{"formula": "Mn₃B₄", "sg": "Immm", "case": "P = 4 GPa", "measured": "Mn3B4 (Immm) at ambient pressure: band gap = 0 eV (metallic, no gap)", "xc": "PBEsol", "theoretical band gap [eV]": 0.0}
{"formula": "Al₂MgTe₄", "sg": "I422", "case": "P = 4 GPa", "xc": "r2SCAN", "lattice constant a [Å]": 7.660, "lattice constant c [Å]": 6.544, "density [g/cm³]": 5.091, "mean distance to the nearest neighbour [Å]": 2.690, "mean distance from the Al site to its 4 nearest neighbours [Å]": 2.599}
{"formula": "Ga3Al4P6N", "sg": "R3m", "xc": "AK13", "hole mass (harmonic mean over directions) [m_e]": 0.447}
{"formula": "In₂Co₂Pd₃", "sg": "C2/m", "case": "(100) biaxial strain, ε = +1.5%", "xc": "PBEsol", "lattice constant a [Å]": 8.329, "lattice constant b [Å]": 4.137, "lattice constant c [Å]": 6.202, "density [g/cm³]": 10.54, "mean distance to the nearest neighbour [Å]": 2.549, "shortest distance from Pd to its first shell of neighbours [Å]": 2.686}
{"formula": "InCd₆Sb", "sg": "I4/mmm", "xc": "LDA", "volume [Å³ per atom]": 22}
{"formula": "NiCoLuAs₂", "sg": "P4/nmm", "xc": "MACE-MPA-0 (machine-learned potential)", "remark": "without LO-TO splitting", "top optical phonon [cm⁻¹]": 279}
{"formula": "ZnCu₂GeSe₄", "sg": "Aem2", "xc": "PBEsol+U", "remark": "doubtful: it includes the strain energy of another functional's geometry", "energy relative to the I-42m order [meV/atom]": -1.313}
{"formula": "Ta5WCo4", "sg": "P4/mmm", "xc": "GAM", "volume [Å³ per atom]": 15}
{"formula": "AgCu2HfSe4", "sg": "I-42m", "xc": "SevenNet-l3i5 (machine-learned potential)", "remark": "without LO-TO splitting", "top optical phonon [cm⁻¹]": 203}
{"formula": "Al₂CoGd", "sg": "Cmmm", "xc": "optPBE-vdW", "net moment [μB per atom]": 1.8}
{"formula": "InSiTe3", "case": "sheet, -1.5% biaxial strain in its plane", "xc": "PBEsol", "remark": "doubtful", "hole mass (harmonic mean over directions) [m_e]": 0.261}
{"formula": "In₃Au₄Mn", "sg": "I4/mmm", "xc": "r2SCAN", "net moment [μB per atom]": 0.5}